## bare W(110), reaction Mo(NMe2)4 → C8H23MoN4* + H* (by C-H scission; Mo(NMe2)4 = tetrakis(dimethylamido)molybdenum) at a full inhibitor layer of aniline (bound by aniline → C6H6N* + ½ H2; 2.7 per nm²), 1.48 nm² cell, gas at 10 Pa
transition-state theory on r2SCAN+rVV10 results
remark: not checked against measurements; assumes that the H is carried off; the inhibitors move aside, over an unknown barrier; with estimated vibrations
log10 of the net rate per site in s⁻¹ at 150 °C, ignoring competing reactions: -8.2
log10 of the net rate per site in s⁻¹ at 250 °C, ignoring competing reactions: -7.8
log10 of the net rate per site in s⁻¹ at 350 °C, ignoring competing reactions: -7.5